Simulation summary

MgSiP2 (P3m1) was studied in DFT-PBE, where its a-axis lattice constant equals 3.888 angstrom, its cell length c equals 6.633 angstrom, its mass density equals 2.187 g/cc and its nearest-neighbor distance averaged over all atoms equals 2.288 angstrom. Measurements on MgSiP2 (chalcopyrite, I-42d) find a density of 2.3 g/cm³ (298 K, X-ray).

rock salt tantalum monocarbide (Fm-3m, No. 225) was studied in DFT-PBEsol, where its a-axis lattice constant equals 4.444 angstrom, its mass density equals 14.61 g/cc, its nearest-neighbor distance averaged over all atoms equals 2.222 angstrom and its minimum pair distance r_min around Ta sites equals 2.222 angstrom. In experiments on it, a = 4.45 Å and the density is 14.49 g/cm³ (NaCl type).

GeBiSbTe4 (I-4m2, No. 119) was studied in DFT-PBE, where its a-axis lattice constant equals 6.184 angstrom, its cell length c equals 12.15 angstrom, its mass density equals 6.530 g/cc and its nearest-neighbor distance averaged over all atoms equals 3.050 angstrom.

Ni2SO (P4/mmm, No. 123) was studied in DFT-PBEsol (remark: doubtful), where its a-axis lattice constant equals 3.137 angstrom, its cell length c equals 4.374 angstrom, its mass density equals 6.382 g/cc and its nearest-neighbor distance averaged over all atoms equals 2.187 angstrom.